Calculated properties

r²SCAN+D3(BJ) gives BaBi2O4 (barium bismuth oxide) in R-3m, no. 166 a c13 of 29.02 GPa, a c33 of 60.73 GPa, a c44 of 2.31 GPa and a νH of 0.448.

DFT-PBEsol gives Mo2RhCo intermetallic in P4/mmm, no. 123 a c13 of 202.3 GPa, a c33 of 466.7 GPa, a c44 of 189.6 GPa, a νH of 0.284, a longitudinal sound velocity vl (polycrystalline) of 6.638 km s⁻¹ and a polycrystalline transverse sound velocity of 3.643 km s⁻¹.